amorphous Si₃₆N₂₂C₂₈H₅₄ (SiCN:H, [H] = 39 at.%), reaction Si-C + NH3 → Si-NH2 + H-C of one molecule with one Si-C bond, attack on Si bonded to 1 N and 3 C, cleaving one typical 1.9 Å bond to C that carries 1 H and 3 Si, at 104°, 110° and 121° to that bond; PBE0-D3(BJ) on r2SCAN+rVV10 geometries (remark: the glass is a bond-switching model); calculated E_LUMO − E_HOMO at Γ for the starting cell without the molecule: 5.46 eV; calculated band gap E_g of the simulation cell (Γ point, pre-reactive complex): 5.44 eV; calculated gamma-point energy gap of the simulation cell at the TS geometry: 5.30 eV; calculated supercell band gap at Γ in the product state: 5.17 eV